Calculated properties

| Crystal | Symmetry | Functional | Computed energy band gap [eV] |
|---|---|---|---|
| trigonal Mg₂Pd₃Sn | P3̄m1 | r2SCAN meta-GGA | 0.00 |
| rhombohedral Li₂PbCdBr₆ | R3 | HSE06 hybrid DFT | 3.95 |